Ba2SrPd4Sn3 (P-4m2), neutral Pd vacancy (site 3 of 3), 30-atom cell, from the pure elements; r2SCAN meta-GGA (remark: doubtful: it includes the strain energy of another functional's geometry); formation energy 0.98 eV
tetragonal TaCu2Al (P4mm), (110) surface, 9.9 Å thick film; GGA-PBEsol; surface energy 2.14 J/m²
hexagonal Mg3Y3PtPd2 (P-62m), (10-10) surface, 12.6 Å thick film; r2SCAN meta-GGA; density of states within about 0.2 eV of the Fermi level 0.795 states/eV per atom
AlB2-type TiB2 (P6/mmm), N substituting for B, 1 in 16; r2SCAN meta-GGA; substitution energy 3.06 eV
triclinic TaNb2MoS8 (P1), point defect Fe_Nb (site 2 of 2), 1 of 4 replaced; rVV10; substitution energy 2.73 eV
CsCl-type CoGa, point defect Na_Ga, 1 of 16 replaced; PET-OMat-S (machine-learned potential); substitution energy 2.04 eV
triclinic HgAl2SeTe3 (P1), point defect V_Te^{0} (site 1 of 3), 35-atom host supercell, chemical potentials taken from the elemental phases; HSE06 hybrid DFT; formation energy 2.16 eV
orthorhombic RbSnCl3 (Amm2), (010) surface, 19.0 Å thick film; GGA-PBEsol (remark: doubtful: the cells may differ in a second way, such as a distortion that only some of them made, so their differences needn't come from the stated change); ionization potential 5.08 eV
HfSn3S5Se3 (Pm), sheet, 1 layer; optB88-vdW; electron affinity 5.94 eV
orthorhombic Cu2HgSiSe2Te2 (Fmm2); PET-MAD-S 1.6 (machine-learned potential); bulk modulus 57 GPa
tetragonal ZrCuGeAs (P4/nmm), point defect Ag_Cu, 1 of 8 replaced; r2SCAN+rVV10; density of states within about 0.4 eV of the Fermi level 0.161 states/eV per atom
tetragonal Ti8TaWCo6 (I4/mmm); MACE-MPA-0 (machine-learned potential); formation energy -0.28 eV per atom
tetragonal MnNi6Ga (P4/mmm), point defect Cu_Ni (next to 4 Mn and 8 Ni), 1 of 24 replaced; r2SCAN+rVV10 (remark: doubtful: it includes the strain energy of another functional's geometry); substitution energy 0.26 eV
Hf8C2N3 (C2/m), neutral Hf vacancy (next to 2 C and 2 N), 26-atom cell; GGA-PBEsol; density of states within about 0.4 eV of the Fermi level 0.481 states/eV per atom
hexagonal CaYPt4Sn2 (P-6m2), point defect Au_Pt (next to 3 Ca, 4 Pt, 3 Sn and 1 Y), 1 of 16 replaced; GGA-PBEsol; density of states within about 0.4 eV of the Fermi level 0.469 states/eV per atom
rhombohedral Hg2Zn3Se2Te3 (R3m); DFT-LDA (remark: doubtful: it includes the strain energy of another functional's geometry); formation energy -0.34 eV per atom
Ga4S3Te3 (Cm), sheet, 2 layers; mBEEF; density of states within about 0.2 eV of the Fermi level 0.136 states/eV per atom
purple plague (AuAl2) (Fm-3m), Ir substituting for Al, 1 in 16; GGA-PBEsol; density of states within about 0.4 eV of the Fermi level 0.354 states/eV per atom
CdSn5Te5S (Cm); SevenNet-l3i5 (machine-learned potential); elastic Debye temperature 159.9 K
trigonal Y3PdIn2Al3 (P31m), point defect H_i^{0}, 27-atom supercell; r2SCAN meta-GGA; density of states within about 0.4 eV of the Fermi level 0.312 states/eV per atom
Na2ZrSe3 (C2/m); mBEEF (remark: doubtful: it includes the strain energy of another functional's geometry); formation energy -1.45 eV per atom
cubic Cd3CoO4 (Pm-3m); PET-OMat-S (machine-learned potential) (remark: not the ground state); volume 12.9 Å³ per atom
BaSrScTiO6 (F-43m); MACE-MPA-0 (machine-learned potential); elastic Debye temperature 506.6 K
tetragonal Pt5InBi (P4/mmm), point defect Cd_Bi, 1 of 4 replaced; r2SCAN+SOC; substitution energy -0.13 eV